Calculated properties

rev-vdW-DF2 run on dissociation of adsorbed cyclo[CH2CH2CHCHCH] into adsorbed cyclopentadiene and H on the Al-terminated (100) surface of NiAl (remark: not checked against measurements) finished: ΔrE for separately adsorbed species = -0.40 eV
r2SCAN+rVV10//rev-vdW-DF2 run on splitting of surface-bound SiN(CH3)2 into surface-bound N(CH3)2 and one silicon adatom on the cobalt/silicon-terminated (110) face of CoSi2 (remark: not checked against measurements) finished: ΔrE for separately adsorbed species = 0.09 eV
RPBE//r2SCAN+rVV10 run on bare monoclinic HfO2(-111), reaction Zr(NMe2)4 → Zr(NMe2)3* + NMe2* (dissociative adsorption), 1.31 nm² cell (remark: not checked against measurements; other bonds change too) finished: energy of reaction, from isolated reactants to product = 0.78 eV
rev-vdW-DF2//r2SCAN+rVV10 run on TiN(100) clean surface, reaction WF6 → WF5* + F* (dissociative adsorption), 1.16 nm² surface cell (remark: not checked against measurements; its electronic state is in doubt; the path was followed in a higher electronic state) finished: energy of reaction, from isolated reactants to product = -4.08 eV
rev-vdW-DF2 run on AlH2(N(CH3)2)* → AlH(N(CH3)2)* + H* on Al-terminated Ni2Al3(10-11) (remark: this method puts whole depositions too far uphill) finished: ΔrE for separately adsorbed species = 0.10 eV
r2SCAN+rVV10 run on amorphous hydrogenated silicon-rich nitride (SiN:H) with 13 atomic percent hydrogen (simulation cell Si52N56H16), reaction Si-Si + NH3 → Si-NH2 + H-Si of one molecule with one Si-Si bond, d(Si–Si) = 2.43 Å, site selected for a low-lying TS, attacked Si (3 N + 1 Si), leaving Si (1 H + 2 N + 1 Si, at 106°, 110° and 117° to the bond) (remark: this method missed its lab check on reaction energies; the glass is a bond-switching model; other bonds change too) finished: ΔEr with respect to the isolated gas molecule and the empty glass host (exothermic if < 0) = -0.41 eV
optB88-vdW//rev-vdW-DF2 run on surface reaction cyclo[CH(SiCl2)CHCHCHCH]* → (Cp)* + SiCl2* over the (110) surface of tetragonal MoSi2, Mo/Si-terminated (remark: not checked against measurements) finished: ΔrE for separately adsorbed species = 0.58 eV
HSE06-D3(BJ)//r2SCAN+rVV10 run on slab of Si(110) whose top-layer atoms are each capped with one H, etch step (*Si)SiF3 → *SiF + SiF2(g) (SiF2 leaving; once the site has reacted with 2 HF), 1.25 nm² surface cell (remark: r2SCAN+rVV10 missed its lab check on desorption; may include the relief of strain in an etched pit) finished: rxn energy (to sep. products) = 1.10 eV, energy required to desorb the volatile reaction product = 0.35 eV